First-principles data

We ran r²SCAN with spin–orbit coupling on GeMnSe<sub>3</sub> (No. 11) and found that its Mn orbital magnetic moment (spin quantization axis along [1 0 −0.23]) is 0.027 μ_B and its Mn orbital moment for magnetization along the b axis is 0.026 μ_B.